Q: What does MACE-MPA-0 (machine-learned potential) give for Te2MoO9 in Cmmm (at 5 GPa)?
A: The volume per atom is 14.6 Å³ per atom.

Task: estimate the MACE-MPA-0+D3(BJ) (machine-learned potential) result for In6P3As2Sb in P3m1 ((0001) biaxial strain, ε = -0.5%).
Answer: volume per atom 28.0 Å³ per atom